A (010)-oriented film of BeS₂Zn (t_film ≈ 7 Å, surface ∥ parent {110}_cubic) was studied in r2SCAN meta-GGA, where its valence band maximum below the vacuum level equals 6.56 eV. NbSc₂Si₂ (P4/mbm) was studied in HSE06 hybrid DFT, where its DOS near E_F (about ±0.4 eV) equals 0.560 states/eV per atom.